[r²SCAN] clinobarylite (BaBe2Si2O7): crystal density = 4.01 g cm⁻³, formation energy with respect to competing phases = -39 meV per atom, E_coh = 6.40 eV/atom; vs measured: BaBe2Si2O7 (barylite, orthorhombic): density 4.07 g/cm³
[HSE06, of the electrons alone, at long wavelengths] K2(ClF4)(HF2) in C2/m: refractive index anisotropy (Δn) = 0.145, RI = 1.421